DFT results

We ran PET-OMAD-S (machine-learned potential) on an indium-for-tin substitution (site 2 of 2) in Ag<sub>5</sub>CuSn<sub>2</sub> (Pm) (site fraction 1/8) and found that its energy of substitution is -0.07 eV.
When a two-dimensional (2D) nanosheet of Ga<sub>4</sub>S<sub>2</sub>SeTe is calculated with DFT (LDA) (remark: doubtful: it includes the strain energy of another functional's geometry), the formation energy per atom is -0.51 eV per atom.
We ran DFT (PBE) on the (101) surface of CoIrSi4 (P4/mmm) (9.6 Å film) and found that its surface energy σ is 1.21 J m-2.
We ran rigid-ion Morse (force field) on Ge<sub>2</sub>MgO<sub>6</sub>Zn (R3) and found that its VRH shear modulus G is 89.67 GPa, its aggregate Young's modulus Y (VRH) is 232.3 GPa, its C11 is 383.4 GPa, its C12 is 147.9 GPa, its C13 is 88.79 GPa and its C33 is 309.1 GPa.
We ran DFT (PBE) on Co<sub>2</sub>Cu(110) (I4/mmm) (film thickness 7.2 Å) and found that its net magnetic moment μ is 1.14 μB/atom.
When a neutral vacancy on the zinc sublattice in Mg<sub>2</sub>O<sub>3</sub>Zn (Immm) (biaxial ε<sub>∥</sub> = +1.5% in (001) ({110} in cubic indices), 30 atoms/cell, μ<sub>i</sub> from the pure elements) is calculated with MACE-MPA-0 (machine-learned potential), the defect formation energy is 3.25 eV.
When a neutral vacancy on the titanium sublattice in S<sub>3</sub>SnTeTi (P3m1) (pure-element reservoirs, 24-atom supercell) is calculated with optB88-vdW (remark: doubtful: it includes the strain energy of another functional's geometry), the defect formation energy is 4.05 eV.
We ran DFT (PBEsol) on Ge<sub>2</sub>Si<sub>2</sub>TaTi(110) (F222) (film thickness 4.2 Å) and found that its work function Φ is 4.52 eV.
We ran SCAN on Ta substituting for W in WO3 (P4/nmm) (under -1% of biaxial strain in the (001) plane, 1 in 8) (remark: doubtful: it includes the strain energy of another functional's geometry) and found that its energy of substitution is -0.72 eV.
When VSn2SSe5 (Cm) is calculated with PBE+D3(BJ), the lattice parameter a is 6.500 angstrom, the lattice parameter b is 11.30 angstrom, the lattice parameter c is 5.773 angstrom, the ρ is 5.601 g/cm^3, the average distance from each atom to its closest neighbor is 2.500 angstrom and the conventional unit-cell parameter β is 90.55 degrees.
We ran DFT (PBE) on a neutral O vacancy (next to 2 Nb) in Pb2TiNbO6 (P4/mmm) (30-atom cell) and found that its density of states within about 0.4 eV of the Fermi energy is 0.285 states/eV per atom.
We ran DFT (PBEsol) on titanium monocarbide(10-10) (P6<sub>3</sub>/mmc) (film thickness 12.4 Å) and found that its average distance from each atom to its closest neighbor is 2.043 angstrom, its film thickness (nucleus to nucleus) is 10.24 angstrom and its minimum nearest-neighbour distance is 2.019 angstrom.
When cubic sodium selenoantimonate(001) (film thickness 11.1 Å) is calculated with r2SCAN+D4, the CBM depth below vacuum is 4.39 eV.
When AsGaInP(11-20) (R3m) (film thickness 6.2 Å) is calculated with r2SCAN+D3(BJ), the surface energy σ is 0.88 J m-2.
We ran PET-MAD-S 1.6 (machine-learned potential) on SrCdSbF (P4/nmm) (remark: without LO-TO splitting) and found that its highest optical phonon frequency at Γ is 243 cm^-1.
When the (100) surface of BaIn2SiGe (I4mm) (9.2 Å film) is calculated with DFT (r2SCAN), the density of states within about 0.2 eV of the Fermi energy is 0.459 states/eV per atom.